Task: estimate the PBE result for the LaIrSi3 (100) surface in I4mm, no. 107 (8.6 Å film).
Answer: workfunction 4.03 eV

Q: What does LAK give for the GST-225 (010) surface in Cm, no. 8 (12.0 Å film) (remark: doubtful: it includes the strain energy of another functional's geometry)?
A: The specific surface energy is 0.09 J/m^2.